SevenNet-0 (machine-learned potential) predicts that magnesium hexafluorosilicate (Fm-3m) has a cell volume per atom of 13 A^3/atom.